First-principles data

* Tl2Zn(H2P2O7)2·2H2O [P-1]: DFT-r2SCAN formation energy from the elements -1.72 eV/atom
* Zr2Au4Zn3 [C2/m]: DFT-r2SCAN formation energy from the elements -0.41 eV/atom